[DFT (LDA)] perovskite CaTiO3 with 2 Y for Ca and 2 Al for Ti in 8 formula units, one quasi-random cell, stress-free, space group P1, pseudocubic axes a ≤ b ≤ c (remark: not checked against measurements; the perovskite cell's tilts and polarity may come from its cation order): mean bond angle at the anions that join octahedra = 152.5 degrees, largest deviation of a cell angle from 90° = 1.4 degrees
[rev-vdW-DF2] adsorbate layer of OH on CoSi₂(111) with Si termination, slab area 1.12 × 10⁻¹⁴ cm² per cell: work function (0.9 per nm²) = 5.08 eV, mean Bader charge per adsorbate (0.9 per nm²) = -0.79 e
[rev-vdW-DF2] the reaction cyclo[CCHCHCHCH]* → cyclo[CCCHCHCH]* + H* on Ni/Si-terminated NiSi(111) (remark: not checked against measurements): reaction energy (each species adsorbed separately) = -0.51 eV
[ωB97M-V/SMD//B3LYP-D4] NH₃-mediated Ta–O bond scission in the Ta₂O₅ model cluster TaO(OH)₂-OTaO(OH)₂ in water, 3 extra explicit H2O, [etchant] = 1 M, incoming ligand coordinates to the metal first (remark: this method missed its lab check; includes the metal's uptake of water; the metal may hold too few waters; forms with a further bridge, which can be much lower, were left out): electronic energy of the reactant complex relative to the separated reactants = -172.6 kJ/mol, electronic energy of the first transition state relative to the separated reactants (Ta-N forms) = -100.0 kJ/mol, electronic energy of the intermediate relative to the separated reactants (with the bond whole and a new group other than water on the metal) = -160.9 kJ/mol, electronic energy of the second transition state relative to the separated reactants (Ta-O breaks) = -99.6 kJ/mol, electronic energy of the product complex relative to the separated reactants = -124.8 kJ/mol
[HSE06 (partly with r2SCAN force constants) + T-matrix and Boltzmann transport] α-Al2O3 in R-3c, As on O's site, charge +5, As relaxed off the site, like an interstitial beside a vacancy, no free-carrier scattering, 1e20 defects/cm³ (remark: the same calculation in r2SCAN missed its lab check on dopants that give free carriers; the defect's scattering is probably a little low; rough, as an atom is too loosely held to be harmonic): lattice thermal conductivity at 300 K (perpendicular to c) = 19.5 W/(m K), lattice thermal conductivity at 300 K (along c) = 18.9 W/(m K)
[B2GP-PLYP-D3(BJ)//ωB97X-D3(BJ)] the gas-phase dissociative ionization e⁻ + GeMe2(SiH3) → GeMe2 + SiH3⁺ + 2 e⁻ (remark: not checked against measurements; a structure keeps a stray imaginary mode): thermochemical threshold energy at 0 K = 9.97 eV
[r2SCAN+rVV10//rev-vdW-DF2] surface dissociation step SiCl₂I* + * → SiCl₂* + I* on Co/Si-terminated CoSi(100) (remark: the same calculation in rev-vdW-DF2 missed its lab check; the slab's lower magnetic state isn't used): activation barrier from the adsorbed reactant = 0.13 eV
[harmonic transition-state theory on r2SCAN+rVV10//rev-vdW-DF2] the reaction MoCpN(CO)2* → MoCpN(CO)* + CO* on Mo(110) (remark: the same calculation in rev-vdW-DF2 missed its lab check on barriers): log10 of the forward rate constant in s⁻¹ (200 °C) = 2.0, log10 of the forward rate constant in s⁻¹ (300 °C) = 4.0, log10 of the forward rate constant in s⁻¹ (400 °C) = 5.4, log10 of the backward rate constant in s⁻¹ (300 °C, per site at unit coverages) = 6.9
[PBE0-D3(BJ)//ωB97X-D3(BJ)] electron-impact dissociative attachment of GaFCl₂ gas forming GaFCl and Cl⁻ (remark: not checked against measurements): thermochemical threshold energy at 0 K = 0.53 eV
[PBE0-D3(BJ)/SMD//B3LYP-D4] aqueous Si–N hydrolysis of the Si(NHSiH₃)(OH)₂-NHSiH₃ cluster model of SiN_x with water as the attacking species, pure water, 3 explicit water molecules added, associative alternative to the lowest pathway identified (remark: this method missed its lab check; ωB97M-V's Si-N barriers are far below those from measured etch rates): Gibbs energy barrier at 25 °C (largest rise from the reactants or any minimum reached first) = 93.7 kJ/mol
[RPBE//rev-vdW-DF2] BH₂(ads) on Ir(211) (remark: the same calculation in rev-vdW-DF2 missed its lab check; some starts fell apart, so it may be short-lived): formation energy (against BH3(g) and H2(g)) = -2.01 eV
[ωB97M-V//ωB97X-D3(BJ)] the gas-phase dissociative electron attachment e⁻ + Al(NH2) → Al + NH2⁻ (remark: not checked against measurements): thermochemical threshold energy at 0 K = 3.77 eV
[r2SCAN+rVV10] Ca/Zr co-doped rocksalt AlN with 4.17% Ca and 4.17% Zr on the cation sites, relaxed lattice parameters and positions (zero stress), one Al₄₄Ca₂Zr₂N₄₈ SQS, no configurational averaging (remark: this method missed its lab check): energy relative to the wurtzite phase = 299.5 meV per formula unit
[LAK on r2SCAN geometries] a-InGaZnO₄ (low density, 5.24 g/cc), Ga atom (bonded to 5 O; 3.40 Å from the defect) at an O vacancy (charge +2; the missing O was bonded to 2 In and 2 Zn; nearest metals In at 2.4 Å, Zn at 2.4 Å, Zn at 2.5 Å, In at 2.7 Å and Ga at 3.4 Å) (remark: such values missed their lab check; a learned potential made the glass): quadrupole coupling C_Q of ⁷¹Ga = 12.2 MHz
[DFT (PBEsol)] polar o-HfO₂ co-doped on the cation sublattice with Sc (6.25%) and W (3.12%), relaxed lattice parameters and positions (zero stress), one Hf₂₉Sc₂WO₆₄ SQS, no configurational averaging (remark: not checked against measurements): Hill bulk modulus = 211 GPa, Hill shear modulus = 110 GPa
[LC-ωPBE-D3(BJ)/SMD//B3LYP-D4] wet-etch step in which HF in water breaks the Si-Cl bond of Si(OH)₃-Cl, direct mechanism with no adduct intermediate, 3 additional explicit waters, etchant concentration 1 mol/L (remark: this method missed its lab check): Gibbs energy of the reactant complex relative to the separated reactants (25 °C) = 17.5 kJ/mol, Gibbs energy of the transition state relative to the separated reactants (Si-F forms, Si-Cl breaks and 2 H transfers, 25 °C) = 49.9 kJ/mol, Gibbs energy of the product complex relative to the separated reactants (25 °C) = -25.1 kJ/mol